HSE06@PBE gives a two-dimensional crystal of Ga$_{3}$TeSe$_{2}$ an electron affinity χ of 3.50 eV.